Calculated properties

Li₃N [P6/mmm], (0001) biaxial strain, ε∥ = +1%, ε⊥ = 0; AM05; lowest q = 0 optical phonon frequency ν_opt (minus sign if imaginary) -60.38 1/cm
NaSe₂Yb [R3̄m], -3% uniaxial strain parallel to [11̄00]; PBE; lowest q = 0 optical phonon frequency ν_opt (minus sign if imaginary) 101.9 1/cm
CO₄Sn [I4̄]; MACE-MPA-0+D3(BJ) (machine-learned potential); lowest q = 0 optical phonon frequency ν_opt (minus sign if imaginary) 151.6 1/cm
cubic F₆K₂Si; r2SCAN; lowest q = 0 optical phonon frequency ν_opt (minus sign if imaginary) 68.85 1/cm; average high-frequency dielectric constant 1.863; n∞ (orientational average) 1.365; optical birefringence (extraordinary minus ordinary) 0.000 [observed: refractive index 1.34 (hieratite, at 589 nm)]
AlCuTi₂ [P4mm]; EAM (force field); lowest q = 0 optical phonon frequency ν_opt (minus sign if imaginary) 123.5 1/cm
AlBaGeH [P3m1], same cell size and shape as SrAlGeH; PET-MAD-S 1.6 (machine-learned potential); lowest q = 0 optical phonon frequency ν_opt (minus sign if imaginary) 134.2 1/cm
SiSn₃ [P6₃mc]; GFN1-xTB (tight binding); lowest q = 0 optical phonon frequency ν_opt (minus sign if imaginary) 19.04 1/cm
P-AuBr, -4.5% uniaxial strain parallel to [100]; vdW-DF-cx; lowest q = 0 optical phonon frequency ν_opt (minus sign if imaginary) 15.83 1/cm